PW91 run on Sn3SSe5 (#156) (remark: doubtful: it includes the strain energy of another functional's geometry) finished: ΔEf = -0.3 eV/atom